Formula; Symmetry; System; Method; Remark; Result; expt.
V2S5; I4/mmm; -; revPBE; -; density of states within about 0.2 eV of the Fermi level 0.655 states/eV per atom; -
β-Sn3N4; -; ε_biax = -2% in the (0001) plane; PET-OMAD-S+D3(BJ) (machine-learned potential); -; "energy relative to the unstrained cell 8.251 meV/atom; mean in-plane stress, positive in tension -3.996 GPa"; -
MgRbF3; Pm-3m; -; LAK; -; volume 13.3 Å³/atom; -
W2V2CN3; Pmm2; ε_biax = -1% in the (001) plane; optB88-vdW; -; volume 9.5 Å³/atom; -
AlGa2As3; Imm2; ε_biax = -2% in the (001) plane; PET-OMAD-S+D3(BJ) (machine-learned potential); without LO-TO splitting; highest zone-center phonon frequency 375 cm-1; -
α-Ge3N4; -; ε_biax = +1% in the (0001) plane; PET-OMat-S (machine-learned potential); -; "energy relative to the unstrained cell 2.677 meV/atom; mean in-plane stress, positive in tension 3.283 GPa"; -
Cu3AgRh2; Pm; -; MACE-MPA-0 (machine-learned potential); -; volume 13.8 Å³/atom; -
cubic perovskite MoBaO3; Pm-3m; -; GGA-PBE; -; volume 13.5 Å³/atom; -
W4Se7S; Cm; ε_biax = -1% in the (001) plane; PET-OMAD-S+D3(BJ) (machine-learned potential); -; "energy relative to the unstrained cell 1.873 meV/atom; mean in-plane stress, positive in tension -1.714 GPa"; -
SnTi2ZrS8; C2/m; uniaxial [100] strain of +3%, laterally clamped; PBE+D3(BJ); -; "density of states within about 0.4 eV of the Fermi level 0.146 states/eV per atom; energy relative to the unstrained cell 1.676 meV/atom; uniaxial stress, positive in tension 1.002 GPa"; -
AlIn3N4; P3m1; -; GFN1-xTB (tight binding); -; "elastic constant C44 24.60 GPa; Poisson's ratio (Hill average) 0.333; Vickers hardness (empirical estimate) 4.548 GPa; longitudinal speed of sound in a polycrystal 4.680 km/s; transverse speed of sound in a polycrystal 2.339 km/s; elastic Debye temperature 309.3 K"; -
HfO2; C2/m; ε_biax = +1.6% in the (100) plane; r²SCAN; -; "lattice constant a 12.95 Å; lattice constant b 4.013 Å; lattice constant c 7.073 Å; density 8.012 g/cm³; mean distance to the nearest neighbour 1.996 Å; shortest distance from O to its first shell of neighbours 1.917 Å"; unstrained HfO2 (phase not stated): density = 10.01 g/cm³
MoIrO5; Amm2; ε_biax = +1.2% in the (001) plane; DFT-LDA; -; "density of states within about 0.2 eV of the Fermi level 0.277 states/eV per atom; energy relative to the unstrained cell 6.880 meV/atom; mean in-plane stress, positive in tension 6.895 GPa"; -
HfGeO4; Cmmm; ε_biax = -0.8% in the (010) plane; DFT-LDA; -; calculated band gap 1.64 eV; -
MoWSeTe3; P3m1; ε_biax = -1% in the (0001) plane; HSE06@PBE; doubtful: the step to a band edge, which was taken from another method's bands, may not hold here; calculated smallest direct gap 1.379 eV; -
FeTa2VO8; Imm2; -; PBE+U; -; formation energy -2.86 eV/atom; -
Ga4As3Sb; R3m; -0.8% biaxial strain in the (0001) plane; r²SCAN; -; calculated band gap 0.00 eV; GaAs0.75Sb0.25 (alloy, F-43m): band gap = 1.08 eV (film, 300 K, photoemission)
Ru2GeSi; P4/mmm; ε_biax = -1% in the (110) plane; MACE-MPA-0 (machine-learned potential); -; volume 13.1 Å³/atom; -
Sr2IrO4; I4/mmm; -; DFT-LDA; -; density of states within about 0.2 eV of the Fermi level 0.485 states/eV per atom; -
GeSi11; Pmm2; uniaxially strained by +3% along [010]; GFN1-xTB (tight binding); -; volume 22.5 Å³/atom; -
Al2CTe; R3m; +1.5% shear deformation between [1-100] and [0001]; PET-OMat-S (machine-learned potential); -; lowest optical phonon at the zone centre (negative if imaginary) 106.6 cm⁻¹; -
Sn2NiAg5; Pmm2; uniaxially strained by +2.4% along [001]; DFT-LDA; doubtful; energy relative to the unstrained cell 2.667 meV/atom; -
NiCo3C2; Pm; ε_biax = +1.2% in the (001) plane; RPBE; -; volume 9.6 Å³/atom; -
Tl2Ba2CuO6; I4/mmm; -; MACE-MPA-0 (machine-learned potential); -; formation energy -1.54 eV/atom; -